Simulation summary

Task: estimate the r2SCAN+rVV10 result for La4RuSe2S (space group P2/m).
Answer: V_zz(Ru) 12.4 ×10²¹ V/m², Ru-site field-gradient asymmetry parameter 0.16, absolute value of eQV_zz/h at the ruthenium nucleus 138 MHz, highest ν_NQR(Ru) 41.2 MHz, V_zz(S) -1.85 ×10²¹ V/m² and S-site field-gradient asymmetry parameter 0.33

Task: estimate the r2SCAN meta-GGA result for Pt2Ga2O7 (space group Fd-3m).
Answer: Pt 5d electron count per atom (filled states) 7.6, occupied Pt 5d band center relative to the valence band maximum -3.31 eV, Ga 4s electron count per atom (filled states) 0.7, occupied Ga 4s band center relative to the valence band maximum -5.34 eV, Ga 4p electron count per atom (filled states) 0.7 and occupied Ga 4p band center relative to the valence band maximum -3.60 eV

Q: What does r2SCAN meta-GGA give for TiNb14In (space group P4/mmm)?
A: The Drude plasma energy ħΩ_p is 4.92 eV, the √⟨v_F²⟩ is 3.92 ×10⁵ m/s, the ρ_0 × λ is 8.43 ×10⁻¹⁶ Ω m², the minimum plasma frequency is 4.89 eV, the largest principal value of ω_p is 4.99 eV and the ρ_0λ along the best axis is 8.23 ×10⁻¹⁶ Ω m².

Task: estimate the r2SCAN meta-GGA result for LiTbGe (space group P-62m).
Answer: density of states at the Fermi energy 0.037 per eV per atom

Q: What does r2SCAN+rVV10 give for C14H10Br2N2 (space group P21/c)?
A: The shortest C–H bond length is 1.08 Å, the shortest C–N bond length is 1.29 Å, the NN C–C separation is 1.38 Å and the shortest C–Br bond length is 1.91 Å.

Task: estimate the r2SCAN+rVV10 result for cesium hexachlororhenate (space group Fm-3m).
Answer: compression modulus 16 GPa

Task: estimate the HSE06 hybrid DFT result for yttrium(III) selenide (space group C2/m).
Answer: calculated band gap 1.97 eV

Q: What does r2SCAN meta-GGA give for Sr2Co2As2N (space group C2/m)?
A: The average Bader volume of Sr is 18.2 Å3, the average Bader volume of Co is 13.2 Å3, the average Bader volume of As is 27.6 Å3 and the average Bader volume of N is 14.3 Å3.